Computed values

(NH4)2Zn2P6O18·8H2O (P-1, #2) by r2SCAN+rVV10 => D_calc 2.34 g cm⁻³, energy relative to competing phases 23 meV/atom, cohesive energy 4.25 eV per atom
Rh3Zn2Ge (Cmmm, #65) by DFT-r2SCAN => D_calc 10.56 g cm⁻³, energy relative to competing phases 16 meV/atom, cohesive energy 4.40 eV per atom, Fermi-level density of states 0.24 per eV per atom
TiIrGe (Pnma, #62) by DFT-r2SCAN => D_calc 11.37 g cm⁻³, energy relative to competing phases -74 meV/atom, cohesive energy 6.01 eV per atom, Fermi-level density of states 0.77 per eV per atom
CaAl2Si2 (P-3m1, #164) by DFT-PBEsol => D_calc 2.42 g cm⁻³, Fermi-level density of states 0.15 per eV per atom
LiBaCoGe (P21/m, #11) by DFT-PBE => D_calc 4.89 g cm⁻³, energy relative to competing phases 100 meV/atom, cohesive energy 3.32 eV per atom, Fermi-level density of states 0.55 per eV per atom
Li2BaPt2 (I4/mmm) by DFT-r2SCAN => D_calc 8.64 g cm⁻³, energy relative to competing phases 63 meV/atom, cohesive energy 3.93 eV per atom, Fermi-level density of states 0.14 per eV per atom
CdClF (P4/nmm) by r2SCAN+D4 => D_calc 5.53 g cm⁻³
NaLi3H4 (Pm-3m, #221) by DFT-r2SCAN => D_calc 1.02 g cm⁻³, energy relative to competing phases 55 meV/atom, cohesive energy 2.26 eV per atom